According to PBEsol on r²SCAN+rVV10 geometries, a free-standing (-111) film of 6 cation layers cut from monoclinic (P21/c) HfO2 (with 2 H2O taken up on each face, doped with 2 Gd for Hf and 1 O vacancy per 44 Å² cell, dopants in the middle layers) (remark: not checked against measurements; sensitive to the arrangement of H) has a vacuum-level step change abs(ΔE_vac(doped) − ΔE_vac(undoped)) of 0.50 eV.